glassy Zn₀.₃₆Sn₀.₃Ga₀.₂₉In₀.₀₅O₁.₄₇ was studied in r2SCAN+rVV10 (remark: a learned potential made the glass; this method failed its lab check; its conductivities tend to be low), where its Allen-Feldman thermal conductivity at 300 K equals 0.817 W/m·K and its thermal diffusivity at 300 K equals 0.313 mm²/s.